First-principles data

Compound  Method  Remark  Reaction energy with each species adsorbed separately [eV]
H loss from cyclo[CH2CH2CH2CHCH]* to the surface, giving cyclo[CH2CH2CHCHCH]* + H*, on Cu(111)  rev-vdW-DF2  not checked against measurements  0.66